First-principles data

Compound & Symmetry & Case & Theory & Third-order anharmonic force in classically sampled thermal configurations as a percent of the harmonic force & Four-phonon share of heat-carrying phonon scattering in per cent & Coherence contribution to lattice thermal conductivity in percent \\
\hline
Ac2NiO4 & I4/mmm & at 300 K & r2SCAN+U & 14 & 19 & 13 \\
Zr5Te4 & #87 & at 600 K & DFT-r2SCAN & 23 & 6 & 5 \\
α-cristobalite GeO2 & #92 & at 300 K & DFT-r2SCAN & 15 & 33 & 6 \\
Mg3Ta6O11 & #164 & at 600 K & DFT-r2SCAN & 17 & 4 & 5 \\
Ca3Si2P4 & #14 & at 600 K & DFT-r2SCAN & 25 & 8 & 17 \\
Ca2Pb & #62 & at 600 K & DFT-r2SCAN & 27 & 13 & 19 \\
Sc(TeO3)F & #52 & at 600 K & DFT-r2SCAN & 24 & 17 & 50 \\
MgCdTe2 & #115 & at 300 K & r2SCAN+rVV10 & 23 & 24 & 1 \\
La3AlVS7 & #173 & at 300 K & DFT-r2SCAN & 17 & 3 & 8 \\
TlGdSe2 & #166 & at 300 K & r2SCAN+rVV10 & 21 & 19 & 4 \\
RbInS2 & #140 & at 300 K & r2SCAN+rVV10 & 21 & 12 & 3 \\
BaZrTeO6 & #163 & at 300 K & DFT-r2SCAN & 14 & 7 & 6 \\